DFT results

formula  method  shortest film–substrate distance [Å]  interface dipole Δ [eV]
hexagonal Cr2AlC(0001)/hexagonal Ba4Ta2O9(0001) interface  r2SCAN+rVV10  3.49  1.30